DFT results

compound	symmetry	system	theory	ionization energy [eV]
rubidium silver oxide RbAgO2	C2/c	(100) slab, 9.8 Å thick	r2SCAN meta-GGA	5.4
Sc2Bi2Sb2Te9	Cm	nanosheet, 2 monolayers	N12	4.7
lanthanum tin oxide La2SnO5	Pbam	(100) slab, 9.8 Å thick	r2SCAN meta-GGA	6.0
Ga4BP4Sb	-	(11-20)-oriented film, with a thickness of about 8 Å, orientation given in the ordered crystal's own axes	WC	4.8